DFT results

Q: What does HSE give for cubic AuPbBi (F-43m) (using the AuSnBi cell parameters)?
A: The lowest optical phonon at the zone centre (negative if imaginary) is 74.60 cm⁻¹.

Q: What does r2SCAN+rVV10 give for tetragonal Rb2MnGeS4 (I-42m) (using the Rb2MnSnS4 cell parameters)?
A: The magnetic moment is 0.0 μB per atom.